Simulation summary

r²SCAN predicts that Ca<sub>2</sub>Rh<sub>3</sub>Ga (space group R-3m) has a highest nuclear quadrupole resonance frequency of gallium of 16.8 MHz.